Simulation summary

| crystal | symmetry | case | method | remark | solute-vacancy binding energy (positive if they attract) [eV] |
|---|---|---|---|---|---|
| Ta2N | P-31m | W migration by the vacancy mechanism, on Ta's site, paired with a vacancy of Ta | optB86b-vdW on r2SCAN geometries | not checked against measurements | 0.21 |